Calculations on orthorhombic AgAu5Zn6 [#65] with r2SCAN yield a permittivity at 633 nm (ε1) of -12 and a permittivity at 633 nm (ε2) of 10.

With r2SCAN, we obtain for monoclinic Y2Rh2In3 [#12] a permittivity at 633 nm (ε1) of 0.96 and a permittivity at 633 nm (ε2) of 13.

With r2SCAN, we obtain for orthorhombic TiTaN [#62] a permittivity at 633 nm (ε1) of 0.65 and a permittivity at 633 nm (ε2) of 21.

Calculations on Sc5Ga5Al2 [C2/m] with r2SCAN yield a permittivity at 633 nm (ε1) of 1.1 and a permittivity at 633 nm (ε2) of 20.